{"compound": "Hf-N bond-breaking reaction in wet etching of an oxidized hafnium nitride surface (modeled as the cluster Hf(OH)3-NH2) by aqueous HCl", "system": "microsolvated by 3 additional H2O, c(preassociated etchant) = 1 mol/L, entering ligand first adds to the metal center", "method": "ωB97M-V/C-PCM//B3LYP-D4", "remark": "this method missed its lab check; the change with temperature is unreliable; the metal has fewer neighbors than in many solids, so may react far more easily than its film; the metal may hold too few waters; ωB97M-V's barriers on metals are below measured ones", "log10 of the Eyring rate per bond in s⁻¹ (80 °C, 1 mol/L of preassociated etchant)": 3.1}